Calculated properties

- oxygen interstitial in low-density a-InGaZnO4 with a density of 5.24 g cm⁻³, site hosting a peroxide anion at net defect charge 0, cation–O distances 1.89 Å (Ga) and 2.11 Å (Zn) for one atom, 1.93 Å (Ga) and 2.18 Å (Zn) for the other: r2SCAN (remark: a learned potential made the glass; not checked against measurements, and a related check on crystals missed; a single hole may be bound too weakly; one site in one model; a lower form of another sort isn't counted) transition level below conduction band (0/-1) 0.43 eV, transition level above valence band (0/-1) 0.92 eV